FrH<sub>4</sub>I<sub>3</sub> (space group C2/m) was studied in HSE06, where its theoretical minimum direct energy gap equals 2.62 eV, its theoretical band-gap energy (incl. SOC) equals 2.29 eV and its theoretical lowest direct energy gap with spin–orbit effects equals 2.35 eV.